Within DFT-r2SCAN, S_{O}-Hᵢ in monoclinic HfO₂ (charge +3, at a 3-fold site of O, C1 symmetry, local vibrational mode: the 2nd highest of 2, a bend or wag of H across its bond to O) is found to have a kinetic energy distribution (KED) fraction for the H atom in the defect of 0.88 and a fractional contribution to the kinetic energy of the mode from one oxygen atom located 0.98 Å from the defect hydrogen of 0.06.

Within DFT-r2SCAN, interstitial Al in wurtzite AlN in P63mc (charge +1, Cs symmetry, local vibrational mode: the only one, mostly of atoms other than the defect's Al) (remark: may lie within the host's longitudinal optical band) is found to have a fractional contribution to the kinetic energy of the mode from one nitrogen atom located 1.82 Å from the defect aluminum of 0.51 and a kinetic energy distribution (KED) fraction for the Al atom in the defect of 0.07.

Si on Ga's site next to interstitial N in wurtzite GaN in P63mc (charge 0, Cs symmetry, local vibrational mode: the 11th highest of 11, in a phonon gap) was studied in DFT-r2SCAN, where its fraction of the mode's kinetic energy on an N atom 1.79 Å from the defect's Si (larger fraction of 2 such atoms) equals 0.03, its KE(N)/KE(mode) for N at 1.79 Å from defect Si (lower ratio of 2 such atoms) equals 0.03 and its angle between the c axis and the displacement of the defect Si atom equals 48 deg.

Within DFT-r2SCAN, Hᵢ-Hᵢ in α-Al₂O₃ (charge +2, C1 symmetry, local vibrational mode: the 2nd highest of 6, mainly a stretch of O-H) is found to have a mode kinetic energy fraction on one of the two defect H atoms of 0.93, a fractional contribution to the kinetic energy of the mode from one oxygen atom located 0.99 Å from the defect hydrogen of 0.06 and a vibration angle from the c-axis for one of the two defect H atoms of 38 deg.